Computed values

La2Pd3AuSb4 (P-4m2), neutral Sb vacancy (site 2 of 3), 30-atom cell / PBEsol / average DOS within approximately ±0.4 eV of the Fermi level 0.402 states/eV per atom
LaFeSi2 (Cmcm) / BEEF-vdW / average DOS within approximately ±0.4 eV of the Fermi level 0.605 states/eV per atom
WMo2VS8 (P3m1), neutral S vacancy (Vac_S) (site 6 of 8), 36 atoms per supercell / r2SCAN+D3(BJ) / average DOS within approximately ±0.4 eV of the Fermi level 0.133 states/eV per atom / spin polarization around the Fermi energy -39.51 % / net spin magnetisation per cell 2.885 Bohr magnetons / largest single-site spin moment (m_max) 0.945 Bohr magnetons
YPd4P2 (C2/m), Ag replacing Pd (AgPd) (site 2 of 2), substitution level 1/16 / r2SCAN+rVV10 / average DOS within approximately ±0.4 eV of the Fermi level 0.370 states/eV per atom
Sr2Pt4CuAl3 (P-4m2), Ni substituting for Cu, 1 in 4 / r2SCAN / average DOS within approximately ±0.4 eV of the Fermi level 0.462 states/eV per atom
Ti3WSi8 (C222), neutral Si vacancy (VSi) (next to 9 Si, 4 Ti and 1 W), 24 atoms per supercell / LDA / average DOS within approximately ±0.4 eV of the Fermi level 0.398 states/eV per atom
BaPd3Ge (Imma) / TM / average DOS within approximately ±0.4 eV of the Fermi level 0.425 states/eV per atom
Ni2Se3 (R-3c), neutral Ni vacancy, 30-atom cell / vdW-DF-cx / average DOS within approximately ±0.4 eV of the Fermi level 0.632 states/eV per atom
TaTi3C4 (Cmmm), neutral C vacancy (VC) (next to 1 Ta and 5 Ti), 48 atoms per supercell / r2SCAN+SOC / average DOS within approximately ±0.4 eV of the Fermi level 0.224 states/eV per atom
B20 NiSi (P213) / r2SCAN / average DOS within approximately ±0.4 eV of the Fermi level 0.320 states/eV per atom
gamma-Nb4N3 (I4/mmm), Pb replacing Nb (PbNb) (5-fold site), substitution level 1/20 / GAM / average DOS within approximately ±0.4 eV of the Fermi level 0.443 states/eV per atom
Ta9As2Te16 (P1), far pair / HISS / average DOS within approximately ±0.4 eV of the Fermi level 0.300 states/eV per atom
Hf2Mo3Si (P6_3/mmc), Zr replacing Hf (ZrHf), doped with 25% zirconium / PBEsol / average DOS within approximately ±0.4 eV of the Fermi level 0.698 states/eV per atom
Sc3ZnO (P6_3/m), neutral C at an interstitial site (C_i), 30 atoms per supercell / HISS / average DOS within approximately ±0.4 eV of the Fermi level 0.534 states/eV per atom
TiTaNb (P3m1) / r2SCAN+SOC / average DOS within approximately ±0.4 eV of the Fermi level 1.355 states/eV per atom
Hf2PdNi3Al2 (P-4m2), Fe substituting for Ni (site 2 of 3), 1 in 12 / BLYP / average DOS within approximately ±0.4 eV of the Fermi level 0.635 states/eV per atom
MgIn2Bi (P4/mmm), neutral C at an interstitial site (C_i), 32 atoms per supercell / PBEsol / average DOS within approximately ±0.4 eV of the Fermi level 0.428 states/eV per atom
L12 Ag3In, Si replacing In (SiIn), substitution level 1/8 / r2SCAN (remark: doubtful) / average DOS within approximately ±0.4 eV of the Fermi level 0.313 states/eV per atom
Ir5Rh (Amm2), Pd replacing Rh (PdRh), substitution level 1/6 / r2SCAN / average DOS within approximately ±0.4 eV of the Fermi level 1.230 states/eV per atom
Ag4GeSb3Te8 (R-3m) / HISS / average DOS within approximately ±0.4 eV of the Fermi level 0.209 states/eV per atom
YNiAl4 (P2_1/m) / optB88-vdW / average DOS within approximately ±0.4 eV of the Fermi level 0.313 states/eV per atom
CuO (P4_2/mmc), Ge replacing O (GeO), doped with 25% germanium / LDA / average DOS within approximately ±0.4 eV of the Fermi level 0.135 states/eV per atom
Mg3Zr4 (P63/m), neutral Zr vacancy (next to 3 Mg and 9 Zr), 28-atom cell / SG4 / average DOS within approximately ±0.4 eV of the Fermi level 0.948 states/eV per atom
Ca2PtAuN (P4/mmm) / HSE03 / average DOS within approximately ±0.4 eV of the Fermi level 0.390 states/eV per atom
NiAs-type AlAs, Na replacing Al (NaAl), doped with 4.17% sodium / PBEsol+D3(BJ) / average DOS within approximately ±0.4 eV of the Fermi level 0.314 states/eV per atom
VMoS2Te2 (Cm) / r2SCAN+D3(BJ) / average DOS within approximately ±0.4 eV of the Fermi level 0.291 states/eV per atom / spin polarization around the Fermi energy 3.20 % / largest single-site spin moment (m_max) 1.063 Bohr magnetons
Y5S7 (C2/m), neutral interstitial S (S_i), 36 atoms per supercell / r2SCAN / average DOS within approximately ±0.4 eV of the Fermi level 0.093 states/eV per atom
GeSi11C2 (R3m), O replacing C (OC) (site 1 of 2), substitution level 1/6 / BEEF-vdW / average DOS within approximately ±0.4 eV of the Fermi level 0.164 states/eV per atom
CoPt9Ni2 (P4/mmm), Pd replacing Ni (PdNi), substitution level 1/8 / r2SCAN / average DOS within approximately ±0.4 eV of the Fermi level 1.056 states/eV per atom / spin polarization around the Fermi energy -31.24 % / net spin magnetisation per cell 23.56 Bohr magnetons / largest single-site spin moment (m_max) 2.304 Bohr magnetons
MnFe4Co3 (R-3m), neutral Mn vacancy (VMn), 32 atoms per supercell / PBEsol / average DOS within approximately ±0.4 eV of the Fermi level 0.844 states/eV per atom / spin polarization around the Fermi energy 8.37 % / largest single-site spin moment (m_max) 2.715 Bohr magnetons
Hf3Ti2Ge3 (P6_3/mcm), neutral interstitial Ge (Ge_i), 32 atoms per supercell / LDA / average DOS within approximately ±0.4 eV of the Fermi level 0.558 states/eV per atom
Ti2Co6B (Fm-3m), Pd replacing Co (PdCo), substitution level 1/24 / r2SCAN+rVV10 (remark: doubtful) / average DOS within approximately ±0.4 eV of the Fermi level 0.381 states/eV per atom / spin polarization around the Fermi energy -48.17 % / net spin magnetisation per cell 10.74 Bohr magnetons / largest single-site spin moment (m_max) 0.874 Bohr magnetons